First-principles data

Q: What does r2SCAN+rVV10 give for amorphous indium-germanium-selenium (6 at.% In, 46 at.% Ge and 48 at.% Se) (remark: a learned potential made the glass)?
A: The material density is 4.93 g/cm3.